Computed values

- monoclinic MnAmTeO6 (space group #15): r²SCAN+U cell volume per atom 13.2 Å³ per atom
- tetragonal intermetallic TiAuGa2 (space group #123): r2SCAN meta-GGA reflectivity at 450 nm 48 %, reflectivity at 550 nm 49 %, reflectivity at 633 nm 50 %, reflectivity at 650 nm 51 %
- rhombohedral intermetallic Mg2Pd3Al2 (space group #166): r2SCAN meta-GGA principal EFG component Vzz at the Mg site 1.60 ×10²¹ V/m², asymmetry parameter η of the Mg EFG tensor 0.00, modulus of the magnesium nuclear quadrupole coupling e²Qq/h 7.69 MHz, highest Mg NQR frequency 2.31 MHz, principal EFG component Vzz at the Al site -2.98 ×10²¹ V/m², asymmetry parameter η of the Al EFG tensor 0.00
- La3Zn4Ga4 (space group Immm): r2SCAN meta-GGA elastic stiffness C11 106 GPa, elastic stiffness C12 40.4 GPa, elastic stiffness C13 54.1 GPa, elastic stiffness C22 144 GPa, elastic stiffness C23 43.9 GPa, elastic stiffness C33 128 GPa